With r²SCAN, we obtain for interstitial H next to interstitial H in HfSiO4 (I41/amd) (charge 0, C2 symmetry, atom: one of the defect's two H, with 1 H and 1 Hf as neighbours) an Einstein wavenumber ν̃_E in the stiffest direction with the remaining atoms held fixed of 3186 cm-1, a ν̃_E (intermediate-stiffness axis, all other atoms fixed) of 1012 cm-1 and a ν̃_E (softest axis, all other atoms fixed) of 830 cm-1. Calculations on a H<sub>i</sub>-Al<sub>Hf</sub> pair in baddeleyite-type hafnium oxide (charge -2, C1 symmetry, atom: the defect's Al, with 6 O as neighbours) with r²SCAN yield an Einstein wavenumber ν̃_E in the stiffest direction with the remaining atoms held fixed of 455 cm-1, a ν̃_E (intermediate-stiffness axis, all other atoms fixed) of 334 cm-1 and a ν̃_E (softest axis, all other atoms fixed) of 303 cm-1.